At the LAK with a full core hole on r2SCAN geometries level, an O atom (neighbours Ga at 1.84 Å (which has 4 O), In at 2.07 Å (5 O), In at 2.16 Å (6 O)) in indium gallium oxide (amorphous, 1 In per 2 Ga) (quenched sample no. 7, free of defects, convolved with a 1 eV broadening function, energies calibrated on the observed peak of ZnO) (remark: such values missed their lab check; a learned potential made the glass) shows an O K-edge absorption onset at a cross section of 0.25 Mb of 531.92 eV, a normalized first moment of the O K-edge XAS spectrum over 528–548 eV of 538.40 eV, an E$_{peak}$ (O K-edge XAS, peak 1 of 3) of 533.6 eV, an absorption peak position E$_{peak}$ at the O K edge (peak 2 of 3) of 537.3 eV and an E$_{peak}$ (O K-edge absorption, peak 3 of 3) of 539.4 eV. At the harmonic transition-state theory on optB88-vdW//rev-vdW-DF2 level, H–I bond cleavage (HI* → H* + I*) on the Cl-covered (4.8 atoms/nm²) Si termination of tetragonal WSi$_{2}$(112) (1.24 nm² surface supercell) (remark: the same calculation in rev-vdW-DF2 missed its lab check on clean surfaces' barriers; the surface itself rearranges; the layer rearranges into a higher form than its reference, and a lower one may exist) shows a log10 k$_{b}$ (s⁻¹ per site, unit coverages) at 300 °C of 1.8. At the rev-vdW-DF2 level, the band of the bend of OH bonded to Si (the highest in wavenumber of 3 such; one mode per cell) at the reacting site before the step O-H* + SiMe3(NMe2) → O-SiMe2(NMe2)* + CH4 on amorphous SiO$_{2}$ surface carrying 4.1 × 10¹⁴ OH/cm² (1.5 nm² supercell) (remark: not checked against measurements; one small patch, and a learned potential made the glass) shows an IR intensity per cell with the field normal to the surface of 22 km/mol. According to r²SCAN, a nitrogen dangling bond with two Si neighbours and one Ga neighbour plus an added F atom, near the interface of Si$_{3}$N$_{4}$ grown on the polar faces of GaN (depth 1.1 Å in a-Si$_{3}$N$_{4}$ from interface 1 with the Ga face (0001) of GaN) (remark: one site in one model; the site was built around H, so may be tight; a lower structure may be missing; a nearby site is lower; a lower state of another sort isn't counted; the defect moves or rebonds away from this site; not checked against measurements) has a detachment energy of fluorine as a free atom, with the charge state staying at 0 of 1.25 eV. At the HISS level, W on Al's site in alpha-Al2O3 [R-3c] (net spin 2 μB at charge +1 and 3 μB at charge 0) (remark: a lower state was found; this method missed its lab check) shows a (+/0) charge transition level above the VBM of 4.87 eV and a (+/0) charge transition level below the CBM of 4.58 eV. At the r2SCAN+rVV10//rev-vdW-DF2 level, the dissociation of adsorbed SiF$_{4}$ into adsorbed SiF$_{3}$ and adsorbed F on the Si-terminated (011) surface of PtSi (b < a < c setting) precovered with 10.1 Si per nm² (1.58 nm² surface supercell) (remark: not checked against measurements) shows a reaction energy E$_{rxn}$, non-interacting separate adsorbates of -0.71 eV. At the GGA-PBEsol level, the band of the O-H stretch of OH bonded to Ga (one mode per cell) at the reacting site before the step O-H* + O-AlMe2* → (O)2AlMe* + CH4 (earlier: AlMe3 monomer binds at O-H and loses Me as CH4) on amorphous InGaZnO$_{4}$ surface carrying 6.9 × 10¹⁴ OH/cm² (1.2 nm² supercell) (remark: such values missed their lab check in r2SCAN+rVV10; one small patch, and a learned potential made the glass) shows an ω$_{harm}$ of 3701 cm^-1. At the collision-limit rate theory on ωB97M-V//ωB97X-D3(BJ) level, the gas-phase ligand exchange TaH2I3 + BH3 → TaH3I2 + BH2I (remark: not checked against measurements; no saddle was found, and the real rate may be far lower; the pair may be trapped as a complex) shows an upper bound on log10(k$_{∞}$/cm³ molecule⁻¹ s⁻¹) at 100 °C of -17.7, an upper bound on log10(k$_{∞}$/cm³ molecule⁻¹ s⁻¹) at 200 °C of -15.5, an upper bound on log10(k$_{∞}$/cm³ molecule⁻¹ s⁻¹) at 300 °C of -14.0 and an upper bound on log10(k$_{∞}$/cm³ molecule⁻¹ s⁻¹) at 400 °C of -13.0. At the DD-PBE0 on HSE06 geometries level, Os at the Sn position in tetragonal rutile tin(IV) oxide (charge +3, spin 1/2, about D2h symmetry, nucleus: O with 3 Sn at 2.04 to 2.12 Å, 3.76 Å from the atom with the most spin, mean of 4 alike) shows a Fermi contact hyperfine coupling a$_{iso}$ of ¹⁷O of -8.70 MHz, a ¹⁷O anisotropic HFCC A$_{aniso}$ (A∥ = A$_{iso}$ + 2A_aniso) of -3.33 MHz, a nuclear quadrupole coupling constant of ¹⁷O of 7.09 MHz and a local spin population from Voronoi analysis of 0.019 electrons. According to TASK, carbon substituting for oxygen together with added hydrogen near the amorphous HfO$_{2}$/amorphous InGaZnO$_{4}$ interface (6.7 Å into the a-InGaZnO$_{4}$ from interface 1) (remark: one site in one model; a metastable level in HSE06; the glass itself may hold the carrier; the passivant doesn't stay bonded at the defect; includes a wider rearrangement of the stack; the same calculation in HSE06 missed its lab check) has a thermodynamic charge-state transition energy (+2/+1) measured from the valence band top of amorphous InGaZnO$_{4}$ of 1.81 eV and a thermodynamic charge-state transition energy (+1/0) measured from the valence band top of amorphous InGaZnO$_{4}$ of 0.92 eV. At the r2SCAN+rVV10 level, the removal of one surface atom as IrO2(g) on O adsorbed on clean Ir(111), coverage 3.9 nm⁻² (surface unit cell of 0.76 nm²) (remark: not checked against measurements; an upper bound) shows a removal energy at the easiest site found, with any ligands taken from the surface of 7.50 eV. According to r2SCAN+rVV10, a surface Rh atom (bonded to 9 Rh, and to 2 C of the adsorbate; 0.2 Å above the adsorbate-free surface's top heavy atom; one of 2 alike) beside intact adsorbed CoCp2 on clean Rh(111) surface (at a coverage of 1.01/nm²) (remark: partly dissociated, with a bond stretched by over 18%; includes a rearrangement of the slab) has a d$_{min}$(Rh–Rh) of 2.67 Å, a longest Rh–Rh bond of 2.79 Å and a d(Rh–C_ads) of 2.16 Å.